Computed values

- Na₃SbSeS₃ [R3m, no. 160]: HSE06 theoretical band gap 2.91 eV
- BeB2 [P6/mmm]: PBEsol logarithmic mean energy of the phonons that couple 38.3 meV, London penetration depth without defects 29 nm, coherence length without defects 31 nm, spread of the superconducting gap over the Fermi surface 15 %, product of λ and the phonons' mean square energy 2994 meV²
- Ti₃Co₅Ni₁₅P₆ [R3m, no. 160]: r2SCAN (remark: the magnetic order is undecided) net magnetic moment 0.00 μB/atom
- InBO₂ [P2₁, no. 4]: optB86b-vdW net magnetic moment 0.00 μB/atom
- AgFeSe₂ [P-4m2, no. 115]: r²SCAN+rVV10, averaged at 300 K mean hole mass 0.99 mₑ
- Si(OH)2F2 [P21/c]: HSE06 theoretical least direct gap 8.30 eV
- Li7Lu2Ir3 [P4/mmm]: PBEsol density 7.70 g/cm³, states at Fermi level 0.35 per eV per atom
- KAlTe2 [I4/mcm]: r2SCAN theoretical band gap 2.16 eV
- Yb₂InGe₂ [P4/mbm, no. 127]: r2SCAN bulk modulus 62 GPa
- CaI₂ (calcium diiodide) [Pbcn, no. 60]: r²SCAN+rVV10 net magnetic moment 0.00 μB/atom
- Pb₂ZrTiO₆ (lead zirconate titanate 50/50) [R3m, no. 160]: DD-r²SCANH with spin-orbit coupling excess of the least direct gap over the band gap by DD-r2SCANH 0.00 eV
- Na₂BeI₄ [Pnma, no. 62]: r2SCAN density 3.71 g/cm³, energy above competing phases 8 meV/atom, cohesive energy 2.69 eV/atom
- SbOI [Pnma]: a learned potential, which relaxed it where DFT didn't volume, as a learned potential alone relaxes it 27.30 Å³ per atom, formation energy, as a learned potential alone relaxes it -0.946 eV per atom, energy above rivals, as a learned potential alone relaxes it 42 meV per atom
- RbIrP [P4/nmm, no. 129]: vdW-DF3-opt2 density 6.09 g/cm³, energy above competing phases 0 meV/atom, states at Fermi level 0.52 per eV per atom
- Ac2IrTl4In4 [I4/mmm]: r2SCAN density 10.41 g/cm³, energy above competing phases 34 meV/atom, cohesive energy 3.30 eV/atom, states at Fermi level 0.43 per eV per atom
- LiClO₄ (lithium perchlorate) [Pnma, no. 62]: r2SCAN (remark: without LO-TO splitting) highest zone-center phonon frequency 1202 cm-1